According to r2SCAN with HSE06 band edges, Cr on Si's site in β-Si3N4 [P63/m] (in the growth that favours it most, with chemical potentials relative to the elements of -0.72 eV for Cr and -1.6 eV for Si) (remark: an unsure finite-size correction; not checked against measurements) has a defect formation energy at the valence band maximum (q = -3) of 15.44 eV and a defect formation energy at the valence band maximum (q = -4) of 21.33 eV.
According to r2SCAN with HSE06 band edges, Ni in an interstitial position in tetragonal ZrO2 (zirconium dioxide) [P4_2/nmc, #137] (at the chemical-potential limit giving the lowest formation energy, Δμ(Ni) = 0 eV (elemental reference)) (remark: a lower state may be missing; an unsure finite-size correction; not checked against measurements) has a defect formation energy at the valence band maximum (q = +4) of -7.00 eV.